DFT results

Crystal; Space group; Case; Theory; Remark; Result
I6 In2 Li1 Tl3; No. 12; -; r2SCAN+rVV10; -; "number of 6s electrons per thallium atom in filled states 2.0; occupied Tl 6s band centre relative to the VBM -4.70 eV; number of 6p electrons per thallium atom in filled states 1.0; number of 5s electrons per indium atom in filled states 1.9; occupied In 5s band centre relative to the VBM -2.83 eV; number of 5p electrons per indium atom in filled states 1.0"
Co1 F6 Li2 Ni1; No. 146; -; r2SCAN+U; -; "valence band effective density of states N_v at room temperature 1.6e+21 cm^-3; energy separation to the next valence band of the same spin 0.00 eV; separation of the valence-band edges of the two spin channels 0.75 eV"
O12 Tm6 U1; No. 148; -; HSE06 hybrid DFT; 4f levels left out; "computed min. direct gap 3.77 eV; computed fundamental gap including spin–orbit effects 3.54 eV; computed direct band gap with SOC 3.60 eV"
Rh3 Si1 Sr2; No. 166; -; r2SCAN meta-GGA; -; "absorption cross section per unit volume of a small sphere in water from 400 to 700 nm 20 μm²/μm³; absorption cross section per unit volume of a small sphere in water from 700 to 1350 nm 5.2 μm²/μm³"
As2 Pd2 Sm1; No. 139; -; r2SCAN meta-GGA; -; "colour parameter L* 74; color coordinate a* 2; CIELAB b* (+ yellow, − blue) 3; C*_ab 3"
KSb3O5; P21/c; -; r2SCAN meta-GGA; -; "density-of-states mass of conduction electrons 2.9 m0; effective DOS N_c (T = 300 K) 1.2e+20 cm^-3; spacing of the two lowest CBs 0.00 eV; hole effective mass 2.2 m0; m_dh* 2.3 m0; valence band effective density of states N_v at room temperature 8.9e+19 cm^-3"
Cd3 Cs1 Na1 O4; No. 8; -; r2SCAN shifted to the HSE06 gap; -; "computed excess of the optical onset over the energy gap 0.04 eV; E_onset (direct absorption, α = 10/μm) 2.76 eV; direct absorption coefficient at 589 nm 2.5 per μm; ideal solar cell efficiency η (thickness L = 0.5 μm, direct absorption) 21.8 %"
B3 Ba4 N6 Na1; No. 229; -; r2SCAN meta-GGA; -; E(VB) − E(VB−1) 0.00 eV
TlNpSn2I8; P2/m; -; r2SCAN+U; -; V/N 45.4 Å^3/atom
Dy2 Hf1 S5; No. 62; -; r2SCAN meta-GGA; -; incompressibility 94 GPa
C26H32F2S2; P-1; -; r2SCAN+rVV10; -; "B/G 2.88; P-wave velocity V_P 3.53 km s⁻¹; transverse sound velocity 1.72 km s⁻¹; average sound speed v_avg 1.93 km s⁻¹; θ_D 279 K; minimum lattice thermal conductivity κ_min 0.91 W/m·K"
Ba1 O6 W1 Zr1; No. 163; -; r2SCAN meta-GGA; -; "V_zz(Ba) -4.43 ×10²¹ V/m²; EFG asymmetry parameter η at the Ba site 0.00; magnitude of C_Q(Ba) 25.3 MHz; position of the highest-frequency peak in the barium NQR spectrum 12.6 MHz; V_zz(Zr) 2.12 ×10²¹ V/m²; EFG asymmetry parameter η at the Zr site 0.00"
Bi1 Cs1 O4 Si1; No. 11; -; HSE06 hybrid DFT; -; "computed min. direct gap 4.89 eV; computed fundamental gap including spin–orbit effects 4.44 eV; computed direct band gap with SOC 4.47 eV"
C14H18O10S2; No. 2; -; r2SCAN+rVV10; -; "density-of-states mass of conduction electrons 9.8 m0; effective DOS N_c (T = 300 K) 7.7e+20 cm^-3; spacing of the two lowest CBs 0.69 eV; hole effective mass 5.7 m0; m_dh* 4.5 m0; valence band effective density of states N_v at room temperature 2.4e+20 cm^-3"
At2 Cs4 O1; No. 139; -; r2SCAN + SOC; -; r2SCAN E_g w/ SOC 1.07 eV
C10H26IKN2O6; No. 2; -; r2SCAN+rVV10; -; "number of 2p electrons per nitrogen atom in filled states 2.4; occupied N 2p band centre relative to the VBM -6.40 eV; number of 1s electrons per hydrogen atom in filled states 0.6; occupied H 1s band centre relative to the VBM -5.67 eV; number of 5p electrons per iodine atom in filled states 5.7; occupied I 5p band centre relative to the VBM -0.09 eV"
Rh1 Zn3; No. 194; -; r2SCAN meta-GGA; -; formation enthalpy -0.36 eV/atom
Cu2 S1 Se3 Sn1 Zn1; No. 1; -; r2SCAN meta-GGA; -; E(VB) − E(VB−1) 0.01 eV
Cl3 F1 Sn2; No. 12; -; r2SCAN + SOC; -; "VB spin splitting 0.00 meV; valence-band spin-splitting strength α_v 0.00 eV Å; spin splitting of the conduction band 0.00 meV; spin-splitting parameter α of the conduction band 0.00 eV Å"
Pt1 Ti1 Zn1; No. 194; -; r2SCAN meta-GGA; -; "DOS at the Fermi level (SOC included) 0.44 per eV per atom; cohesive energy including spin-orbit coupling 4.49 eV/atom"
Cu1 Mn1 Se4; No. 14; -; r2SCAN meta-GGA; -; "J_s 0.40 T; spin polarization ratio at the Fermi level 73 %"
YNb3S6; P63/mcm; -; r2SCAN meta-GGA; -; "number of 4d electrons per yttrium atom in filled states 1.7; number of 4d electrons per niobium atom in filled states 4.2; number of 3p electrons per sulfur atom in filled states 4.5; occupied S 3p band centre relative to the VBM -4.37 eV"
Cu4 Mg2 Sc1 Ti1; No. 123; -; r2SCAN meta-GGA; -; "hyperbolic spectral bandwidth Δ(ħω) 0.00 eV; average interband ε₂ between 800 and 2500 nm 32"
La2MgIrO6; R-3; 193Ir Mössbauer spectrum; r2SCAN meta-GGA; -; iridium isomer shift referenced to metallic iridium -0.93 mm/s
Ag1 Au1 Ca1 Sn1; No. 216; -; r2SCAN meta-GGA; -; V/N 21.4 Å^3/atom
Cd2 Hg1 Te3; No. 9; -; HSE06 hybrid DFT; -; computed energy gap 1.01 eV
In3 Ir2 Y1 Zr2; No. 38; -; r2SCAN meta-GGA; -; "unscreened Drude plasma energy 3.53 eV; unscreened plasma energy (minimum over polarisation directions) 2.64 eV; lowest-energy plasmon 14.28 eV; absorptance averaged over the solar spectrum in the opaque limit 41 %; visible light transmittance of a 10 nm film 21 %; hyperbolic spectral bandwidth Δ(ħω) 0.00 eV"
Au3 Bi1 Sr4; No. 139; -; r2SCAN meta-GGA; -; "number of 5d electrons per gold atom in filled states 9.9; occupied Au 5d band center relative to the Fermi level -4.43 eV; number of 6s electrons per bismuth atom in filled states 1.8; occupied Bi 6s band center relative to the Fermi level -10.76 eV; number of 6p electrons per bismuth atom in filled states 4.7; occupied Bi 6p band center relative to the Fermi level -2.00 eV"
Fe1 Mo2 O8 Tl1; No. 62; -; r2SCAN+U; -; "convex hull distance ΔE_hull 0.0 meV per atom; ρ_calc 5.10 g/cc; formation energy E_f calculated with spin–orbit coupling (SOC) -1.785 eV/atom"
In3 Pt1; No. 63; -; r2SCAN meta-GGA; -; "unscreened plasma frequency 5.22 eV; rms Fermi velocity ⟨v_F²⟩^(1/2) 9.67 ×10⁵ m/s; interconnect figure of merit ρλ 18.0 ×10⁻¹⁶ Ω m²; ω_p,min 4.79 eV; largest principal plasma frequency 5.89 eV; best-axis ρλ 14.3 ×10⁻¹⁶ Ω m²"
Mg2VSbO6; R3; -; r2SCAN meta-GGA; -; "ab-plane effective electron mass 7.7 m0; effective electron mass in the c direction 16 m0"
Ca2NiPt3Al4; P-4m2; -; r2SCAN meta-GGA; -; DOS(E_F) 0.49 per eV per atom